Computed values

## tetragonal La$_{2}$FeAlO$_{6}$ (I4/m, No. 87), +3% (001) biaxial strain, out-of-plane dimension fixed
r2SCAN results
remark: not the ground state
frequency of the lowest Γ-point optical mode (negative values denote imaginary frequencies): -98.96 cm-1

## cubic aluminum orthoarsenate (F$\bar{4}$3m, No. 216)
HSE06 results
frequency of the lowest Γ-point optical mode (negative values denote imaginary frequencies): -108.3 cm-1

## tetragonal CdSnSe$_{2}$ (P4/mmm, No. 123), keeping the CdPbSe$_{2}$ lattice
r2SCAN results
frequency of the lowest Γ-point optical mode (negative values denote imaginary frequencies): -40.56 cm-1

## Zr3S4Te2 (P-3m1), at 6 GPa
r2SCAN+rVV10 results
frequency of the lowest Γ-point optical mode (negative values denote imaginary frequencies): 33.66 cm-1

## PbZnSe2 (R3m)
LDA results
frequency of the lowest Γ-point optical mode (negative values denote imaginary frequencies): 37.01 cm-1

## cubic NiCu$_{2}$Zn (Fm$\bar{3}$m, No. 225)
PBEsol results
frequency of the lowest Γ-point optical mode (negative values denote imaginary frequencies): 179.7 cm-1

## tetragonal CaIrRuSn$_{2}$ (I$\bar{4}$m2, No. 119)
PBEsol results
frequency of the lowest Γ-point optical mode (negative values denote imaginary frequencies): 65.93 cm-1

## orthorhombic K$_{2}$PdS$_{2}$ (Immm, No. 71)
r2SCAN results
frequency of the lowest Γ-point optical mode (negative values denote imaginary frequencies): 88.91 cm-1